Calculated properties

gas-phase ligand-exchange reaction HfH₃F + SiH₄ → HfH₄ + SiH₃F | ωB97X-D3(BJ) | Hf-F distance (reacting bond in the first reactant) 1.89 Å | Hf-F Mayer bond order (reacting bond in the first reactant) 1.04 | Hirshfeld charge on the Hf in the first reactant 0.81 e | Si-H distance (reacting bond in the second reactant) 1.48 Å | Si-H Mayer bond order (reacting bond in the second reactant) 0.96 | Hirshfeld charge on the Si in the second reactant 0.29 e
the gas-phase protolysis Hf(NH2)2F2 + NH3 → Hf(NH2)3F + HF | ωB97X-D3(BJ) | Hf-F distance (reacting bond in the first reactant) 1.92 Å | Hf-F Mayer bond order (reacting bond in the first reactant) 0.96 | Hirshfeld charge on the Hf in the first reactant 0.90 e | H-N distance (reacting bond in the second reactant) 1.01 Å | H-N Mayer bond order (reacting bond in the second reactant) 1.00